Calculated properties

According to r²SCAN+rVV10, orthorhombic As4 Bi1 La6 [Cmcm] has a mean atoms-in-molecules (AIM) basin volume for La of 26.1 Å^3, a mean atoms-in-molecules (AIM) basin volume for Bi of 49.9 Å^3 and a mean atoms-in-molecules (AIM) basin volume for As of 35.6 Å^3.
According to r²SCAN+rVV10, trigonal Cl6 Mg1 Na1 Sb1 [P-31c] has a mean atoms-in-molecules (AIM) basin volume for Na of 9.5 Å^3, a mean atoms-in-molecules (AIM) basin volume for Mg of 5.5 Å^3, a mean atoms-in-molecules (AIM) basin volume for Sb of 18.5 Å^3 and a mean atoms-in-molecules (AIM) basin volume for Cl of 32.0 Å^3.
At the r²SCAN+rVV10 level, rhombohedral As3 Cd2 K1 Mg2 [R-3m] shows a mean atoms-in-molecules (AIM) basin volume for K of 21.3 Å^3, a mean atoms-in-molecules (AIM) basin volume for Mg of 7.3 Å^3, a mean atoms-in-molecules (AIM) basin volume for Cd of 24.0 Å^3 and a mean atoms-in-molecules (AIM) basin volume for As of 39.3 Å^3.
At the r²SCAN+rVV10 level, V4SbTe8 [F-43m] shows a mean atoms-in-molecules (AIM) basin volume for V of 12.2 Å^3, a mean atoms-in-molecules (AIM) basin volume for Sb of 30.7 Å^3 and a mean atoms-in-molecules (AIM) basin volume for Te of 35.5 Å^3.
According to r²SCAN+rVV10, monoclinic Ca3 Mg1 P1 [P2₁/m] has a mean atoms-in-molecules (AIM) basin volume for Ca of 17.8 Å^3, a mean atoms-in-molecules (AIM) basin volume for Mg of 54.5 Å^3 and a mean atoms-in-molecules (AIM) basin volume for P of 42.7 Å^3.
According to r2SCAN, orthorhombic Bi1 In2 Mo1 O8 [Cmmm] has a mean atoms-in-molecules (AIM) basin volume for Bi of 15.2 Å^3, a mean atoms-in-molecules (AIM) basin volume for In of 11.6 Å^3, a mean atoms-in-molecules (AIM) basin volume for Mo of 8.7 Å^3 and a mean atoms-in-molecules (AIM) basin volume for O of 13.5 Å^3.
According to r2SCAN, tetragonal Ag3 Ca1 Sc2 [P4/mmm] has a mean atoms-in-molecules (AIM) basin volume for Ca of 15.0 Å^3, a mean atoms-in-molecules (AIM) basin volume for Sc of 12.2 Å^3 and a mean atoms-in-molecules (AIM) basin volume for Ag of 29.7 Å^3.
At the r2SCAN level, orthorhombic Er1 Ge1 Pd1 [Imm2] shows a mean atoms-in-molecules (AIM) basin volume for Er of 15.5 Å^3, a mean atoms-in-molecules (AIM) basin volume for Pd of 21.3 Å^3 and a mean atoms-in-molecules (AIM) basin volume for Ge of 19.9 Å^3.
According to r2SCAN, hexagonal At2 Ba7 H12 [P-6] has a mean atoms-in-molecules (AIM) basin volume for Ba of 27.7 Å^3, a mean atoms-in-molecules (AIM) basin volume for H of 13.9 Å^3 and a mean atoms-in-molecules (AIM) basin volume for At of 46.7 Å^3.
According to r²SCAN+rVV10, monoclinic C₁₀H₁₀N₂NiS₈ [P2₁/c] has a mean atoms-in-molecules (AIM) basin volume for N of 10.6 Å^3, a mean atoms-in-molecules (AIM) basin volume for H of 6.5 Å^3, a mean atoms-in-molecules (AIM) basin volume for Ni of 13.3 Å^3, a mean atoms-in-molecules (AIM) basin volume for C of 9.2 Å^3 and a mean atoms-in-molecules (AIM) basin volume for S of 26.9 Å^3.
According to r2SCAN, rhombohedral Am6 O12 Re1 [R-3] has a mean atoms-in-molecules (AIM) basin volume for Am of 17.5 Å^3, a mean atoms-in-molecules (AIM) basin volume for Re of 10.6 Å^3 and a mean atoms-in-molecules (AIM) basin volume for O of 13.4 Å^3.
At the r²SCAN+rVV10 level, trigonal ordered Cs₁.₅Rb₀.₅NaBi [P3m1] shows a mean atoms-in-molecules (AIM) basin volume for Cs of 44.6 Å^3, a mean atoms-in-molecules (AIM) basin volume for Rb of 34.4 Å^3, a mean atoms-in-molecules (AIM) basin volume for Na of 15.1 Å^3 and a mean atoms-in-molecules (AIM) basin volume for Bi of 79.3 Å^3.